Calculated properties

## VSi2C3 in Cm
SevenNet-l3i5 (machine-learned potential) results
bulk modulus: 211 GPa

## C3H9ClSi in #11, under an applied pressure of 1 GPa
HSE06+D3 results
remark: doubtful
hole mass (harmonic mean over directions): 1.785 m_e

## Zr-Co-Ni-Pb compound Zr2CoNiPb2 in #115
PBEsol+SOC results
density of states within about 0.2 eV of the Fermi level: 1.041 states/eV per atom
largest spin moment on one atom: 0.531 μB
largest orbital moment on one atom, in size: 0.038 μB

## Ag2TeCl6 in #148, (11-20) biaxial strain, ε = -1%
HSE06+D3(BJ) results
calculated band gap: 3.44 eV

## Ag-Al compound Ag5Al2 in #15
v2-sregTM results
density of states within about 0.4 eV of the Fermi level: 0.273 states/eV per atom

## β-W
GFN1-xTB (tight binding) results
bulk modulus: 274 GPa
measured: W (bcc, Im-3m): bulk modulus = 311 GPa (single crystal, 300 K, adiabatic)

## IrCo8 in I4/mmm
AM05 results
remark: doubtful: it includes the strain energy of another functional's geometry
energy of formation: 0.05 eV/atom

## TaCl3Br in C2/m
GW (G0W0 from HSE06) results
calculated band gap: 3.00 eV

## Y2S2Te in #139
DFT-PBEsol results
energy of formation: -1.64 eV/atom

## Cd2Ta2O7 in C2/m
DFT (r2SCAN) results
energy of formation: -2.44 eV/atom

## Magnéli phase V9O17, (001) biaxial strain, ε = +0.75%
DFT (r2SCAN) results
remark: doubtful: the cells may differ in a second way, such as a distortion that only some of them made, so their differences needn't come from the stated change
density of states within about 0.4 eV of the Fermi level: 0.402 states/eV per atom
largest spin moment on one atom: 1.254 μB
energy relative to the unstrained cell: 1.744 meV/atom

## Y-Au-Ga-Al compound YAu2GaAl in #129, (001) biaxial strain, ε = -0.8%
DFT (r2SCAN) results
density of states within about 0.2 eV of the Fermi level: 0.449 states/eV per atom
mean in-plane stress, positive in tension: -0.965 GPa